Simulation summary

- initially bare W(110), then modified (added H: 4.7 per nm²), recoil ejection of WH from the surface, kick along the outward normal to the group WH as a whole with ligands that it shared with its neighbours, which has 10 W-W, 1 W-H and 2 H-W bonds to the surface and whose W lies 1.11 Å below the highest atom, 0.85 nm² cell at 0 K, one trajectory after a recoil of 11.4 eV, the departing fragment being the kicked atoms with any ligands that hung on them, less any that have broken away: r2SCAN molecular dynamics F_max, restoring force on the departing fragment 3.88 eV/Å, rise of the departing fragment at the peak restoring force 0.69 Å